Simulation summary

C5H8AgBrN2 (No. 15) | r2SCAN+rVV10 | gap slope with pressure: 25.8 meV/GPa | calculated gap slope with log volume: -0.33 eV | calculated least direct gap slope with log volume: -0.33 eV | hydrostatic bulk modulus: 13.0 GPa
AgPdSe4 (P2/c) | DFT-r2SCAN | mean Bader charge (Ag): 0.38 e | mean Bader charge (Pd): 0.22 e | mean Bader charge (Se): -0.15 e
Ho3Co4Ge13 (No. 223) | DFT-r2SCAN (remark: 4f levels left out) | calculated band gap: 0.00 eV
CaSn2S4 (Pnma) | DFT-HSE06 | calculated least direct gap: 2.21 eV | calculated band gap with spin-orbit coupling: 1.97 eV | calculated least direct gap with spin-orbit coupling: 2.20 eV
Ba2LaPd9 (No. 166) | DFT-r2SCAN | states at the Fermi level: 0.45 per eV per atom
Cu3AsS4 (I-42m) | HSE06 + SOC | hole mass in the heaviest direction: 0.70 m_e | hole density of states mass: 1.3 m_e | effective density of valence states at 300 K: 3.7e+19 per cm³
Mg6RhSb2 (P-62m) | DFT-r2SCAN | colour CIELAB (L*): 74 | colour CIELAB (a*): 0.00 | colour CIELAB (b*): 7 | colour CIELAB (C*): 7
SmHIBr (No. 160) | r2SCAN+rVV10 | electron density of states mass: 4.2 m_e | effective density of conduction states at 300 K: 2.1e+20 per cm³ | distance to the next conduction band: 0.36 eV | hole mass: 1.1 m_e | hole density of states mass: 2.4 m_e | effective density of valence states at 300 K: 9.2e+19 per cm³